Simulation summary

formula, space group, theory, result
orthorhombic BaInO2F, Pmma, r2SCAN, volume 15.3 A^3/atom
tetragonal Am3Ga4Al5, P4/mmm, PBE, net magnetic moment μ 0.00 μB/atom
orthorhombic TlCr2F7, Imma, r2SCAN+U, maximum local magnetic moment 2.42 Bohr magnetons; magnetization 0.00 T; energy of the lowest non-ferromagnetic order relative to the ferromagnetic state -9 meV per magnetic atom
PrRu2Al2B, P4/mmm, PBE, volume 16.7 A^3/atom